vacancy-compensated Sr-doped Pca2₁ Hf₀.₅Zr₀.₅O₂, Sr on 3.12% of cation sites and vacancies on 1.56% of O sites, (111) film, in-plane biaxial strain -2%, a single quasi-random Zr₁₆Hf₁₅SrO₆₃ configuration by r2SCAN+rVV10 => mean Born effective charge on Sr atoms 2.67 e, mean Born effective charge on Hf atoms 5.22 e, mean Born effective charge on Zr atoms 5.30 e, mean Born effective charge on O atoms -2.63 e
vacancy-compensated Sr-doped Pca2₁ Hf₀.₇₅Zr₀.₂₅O₂, Sr on 3.12% of cation sites and vacancies on 1.56% of O sites, fully relaxed, single Hf₂₃Zr₈SrO₆₃ SQS by r2SCAN+rVV10 => mean Born effective charge on Sr atoms 2.65 e, mean Born effective charge on Hf atoms 5.21 e, mean Born effective charge on Zr atoms 5.25 e, mean Born effective charge on O atoms -2.61 e
polar orthorhombic (Pca21) HfO2 with Sr on 6.25% of the cation sites and compensating vacancies on 3.12% of the O sites, (001) film at +2% biaxial strain, one quasi-random Hf30Sr2O62 cell by r2SCAN+rVV10 => mean Born effective charge on Sr atoms 2.63 e, mean Born effective charge on Hf atoms 5.14 e, mean Born effective charge on O atoms -2.57 e
vacancy-compensated Sr-doped Pca2₁ HfO₂, Sr on 3.12% of cation sites and vacancies on 1.56% of O sites, (001) film, in-plane biaxial strain +1%, a single quasi-random Hf₃₁SrO₆₃ configuration by r2SCAN+rVV10 => mean Born effective charge on Sr atoms 2.64 e, mean Born effective charge on Hf atoms 5.17 e, mean Born effective charge on O atoms -2.59 e
Sr-doped m-Hf₀.₅Zr₀.₅O₂ (P21/c), 6.25 cat% Sr, with 3.12% compensating O vacancies, +2% biaxial strain relative to the polar phase's (111) plane, lowest-energy orientation for this phase, one Hf₁₅Zr₁₅Sr₂O₆₂ SQS cell by r2SCAN+rVV10 => mean Born effective charge on Sr atoms 2.68 e, mean Born effective charge on Hf atoms 5.15 e, mean Born effective charge on Zr atoms 5.20 e, mean Born effective charge on O atoms -2.59 e